First-principles data

SevenNet-0 (machine-learned potential) gives EuMg$_2$Ag$_4$ (space group #139) a volume of 21.6 Å^3/atom.
r2SCAN meta-GGA predicts that ordered In$_{0.5}$Sc$_{0.5}$N (space group #26) has a bulk modulus K of 142 GPa.
PET-OMAD-S (machine-learned potential) predicts that Pb$_5$SnSe$_6$ (space group #164) (+3% uniaxial strain along [0001]) has a strain energy per atom of 2.392 meV per atom and a uniaxial stress (tension positive) of 0.938 GPa.
r2SCAN meta-GGA predicts that lanthanum lutetium oxide (space group #156) has a volume of 14.6 Å^3/atom.
revTPSS gives AgInS$_2$O$_8$ (space group #12) a photon energy at which the absorption coefficient reaches 10 μm⁻¹ of 5.477 eV, a R(589 nm) of 7.691 %, a n(589 nm) of 1.768, an imaginary refractive index (589 nm) of 0.000, a n(193 nm) of 1.996 and an imaginary refractive index (193 nm) of 0.304.
HSE06 hybrid DFT predicts that InGa4P2As3 (space group Imm2) (-2% uniaxial strain along [010]) has a theoretical minimum direct band gap of 1.503 eV, a strain energy per atom of 3.825 meV per atom and a uniaxial stress (tension positive) of -2.561 GPa.
vdW-DF-cx gives Hf4GaC2Te (space group P-6m2) an electronic DOS in a window of about ±0.2 eV centered on the Fermi energy of 0.214 states/eV per atom.
PET-OMat-S (machine-learned potential) predicts that Mn$_4$NiC$_2$As (space group #187) has a bulk modulus K of 155 GPa.
r2SCAN+rVV10 predicts that SnAsS$_3$ (space group #148) (on the lattice of SnPS3) has an electron band mass of 0.43 m₀.
PET-MAD-S 1.6 (machine-learned potential) predicts that Ba$_2$SrAg$_3$In$_9$ (space group #42) has a lowest optical phonon frequency at Γ (imaginary shown as negative) of 36.83 cm^-1.
MACE-MPA-0+D3(BJ) (machine-learned potential) gives Na$_4$SnPb$_3$Br$_{12}$ (space group #87) a volume of 36.1 Å^3/atom.
EAM (force field) predicts that Ti$_4$CoCu$_3$ (space group #107) (+0.8% biaxial strain in the (001) plane) has a volume of 14.7 Å^3/atom.
MS-PBEl predicts that LiLa$_2$O$_3$H (space group #71) has a theoretical band-gap energy of 2.35 eV.
optB88-vdW gives TiMoReSe$_6$ (space group #8) (-3.6% biaxial strain in the (010) plane) an electronic DOS in a window of about ±0.2 eV centered on the Fermi energy of 0.235 states/eV per atom.
DFT (PBEsol) predicts that Ca3SO6 (space group R-3) (on the lattice of Ca3SeO6) has a bulk modulus K of 85 GPa.
PET-OMAD-S (machine-learned potential) gives AgCuHgGeTe$_4$ (space group #82) an elastic stiffness constant C$_{44}$ of 21.98 GPa, a Poisson's ratio (Hill) of 0.358, an aggregate compressional wave velocity V$_P$ of 3.186 km s⁻¹, a shear sound speed (polycrystalline) of 1.498 km s⁻¹ and a θ$_D$^el of 162.1 K.
DFT (PBEsol) predicts that Sc$_6$TeO$_{12}$ (space group #148) (at 8 GPa) has a 50th-percentile optical transition energy of 8.213 eV.
r2SCAN meta-GGA predicts that Lu6In2O (space group Fm-3m) (+2% biaxial strain in the (001) plane, other dimensions held) has a mean nearest-neighbour (NN) spacing of 2.592 angstrom, a shortest In nearest-neighbour distance of 3.361 angstrom and a longest In bond length in the first coordination shell of 3.394 angstrom.
r2SCAN meta-GGA gives TiMnAu$_4$Zn$_2$ (space group #123) a magnetization M of 0.55 μB/atom.
PET-OMAD-S (machine-learned potential) gives RbAlP (space group #12) (+1.6% uniaxial strain along [010]) a strain energy per atom of 1.114 meV per atom and a uniaxial stress (tension positive) of 0.925 GPa.
r2SCAN meta-GGA gives Y$_3$TiO (space group #221) a magnetization M of 0.60 μB/atom.
r2SCAN meta-GGA predicts that Ba$_3$IrO$_6$ (space group #12) (+1.2% biaxial strain in the (010) plane) has a volume of 17.1 Å^3/atom.
r2SCAN meta-GGA predicts that IrMn$_3$Ag$_2$ (space group #6) has an electronic DOS in a window of about ±0.2 eV centered on the Fermi energy of 0.512 states/eV per atom, a spin polarization near the Fermi level of -26.91 % and a largest single-site spin moment (m$_{max}$) of 4.232 μB.
r2SCAN meta-GGA predicts that Sn$_3$Sc$_2$Se$_6$ (space group #162) has a directionally averaged hole effective mass (harmonic mean) of 1.145 m₀.
r2SCAN meta-GGA gives wurtzstannite CZTS (at 4 GPa) a 50th-percentile optical transition energy of 5.029 eV.
r2SCAN meta-GGA gives BaCu$_4$P$_2$ (space group #166) a formation energy from the elements of -0.45 eV per atom.
PBEsol+SOC gives Pu4SeS3 (space group Pm-3m) (+0.8% biaxial strain in the (001) plane) an electronic DOS in a window of about ±0.2 eV centered on the Fermi energy of 3.037 states/eV per atom, a largest single-site spin moment (m$_{max}$) of 4.784 μB and a magnitude of the largest atomic orbital magnetic moment of 2.170 μB.
MACE-MPA-0 (machine-learned potential) predicts that In2CO (space group R-3m) has a volume of 15.4 Å^3/atom.
r2SCAN+D3(BJ) gives titanium triselenide (space group #63) a longest Se bond length in the first coordination shell of 2.991 angstrom.
r2SCAN+D3(BJ) gives C$_{12}$H$_6$N$_2$O$_2$S$_2$ (space group #14) (at 6 GPa) a directionally averaged hole effective mass (harmonic mean) of 1.586 m₀.
evGW@r2SCAN gives ordered Si$_{0.5}$Sn$_{0.5}$ (space group #164) (remark: doubtful) a theoretical band-gap energy of 0.84 eV.
DFT (PBEsol) gives FeCo$_3$ (space group #59) (at 5 GPa) a theoretical band-gap energy of 0.00 eV.